DFT results

HSE06 gives a defect pair of the boron vacancy and the nitrogen vacancy (VB–VN) in c-boron nitride (charge +1, spin 1/2, about Cs symmetry, nucleus: B with 4 N at 1.52 to 1.58 Å, 1.52 Å from the atom with the most spin, mean of 2 alike) (remark: in a test radical the isotropic part was over 25% off the all-electron value) an isotropic ¹¹B hyperfine coupling constant of -18.6 MHz and an A_dip(¹¹B) (A∥ = A_iso + 2A_dip) of 3.06 MHz.